{"formula": "monoclinic ZrO2", "sg": "P21/c", "case": "Hf on Zr's site next to N on O's site, charge 0, spin 1/2, on the O site with 3 Zr at a mean 2.09 Å, about C1 symmetry, nucleus: Zr with 6 O at 2.04 to 2.27 Å and 1 N at 2.20 Å, 2.2 Å from the atom with the most spin", "xc": "r2SCAN on HSE06 geometries", "remark": "this charge is never the stable one; the isotropic part is numerically unsure by about 3 MHz; the isotropic part lacks core polarization; in a test radical the isotropic part was over 25% off the all-electron value", "⁹¹Zr isotropic hyperfine coupling constant [MHz]": 10.9}